DFT results

crystal & space group & functional & DOS near EF (about ±0.2 eV) [states/eV per atom] & spin polarisation in the vicinity of the Fermi level [%] & maximum local spin moment [μ_B] \\
\hline
MnFe2Al & P4/mmm & HISS & 0.319 & -17.44 & 4.060 \\